Calculated properties

* wurtzite AlN (space group No. 186), Ta-on-Al substitution, charge +1, spin 1/2, about Cs symmetry, nucleus: N with 3 Al at 1.91 Å and 1 Ta at 2.08 Å, 2.08 Å from the atom with the most spin: PBEsol on HSE06 geometries a_iso(¹⁴N) -3.11 MHz, ¹⁴N anisotropic hyperfine constant b (A∥ = a + 2b) 2.16 MHz, ¹⁴N NQCC -0.47 MHz, Voronoi spin population of the atom 0.064 electrons
* h-BN (space group No. 194), O-B pair (O_N–B_N), at the measured lattice, charge 0, spin 1/2, about C1 symmetry, nucleus: N with 3 B at 1.44 to 1.45 Å, 3.27 Å from the atom with the most spin, the higher in isotropic coupling's size of 2 such: DD-PBE0 on HSE06 geometries a_iso(¹⁴N) 4.11 MHz, ¹⁴N anisotropic hyperfine constant b (A∥ = a + 2b) 1.03 MHz, ¹⁴N NQCC -0.13 MHz, Voronoi spin population of the atom 0.021 electrons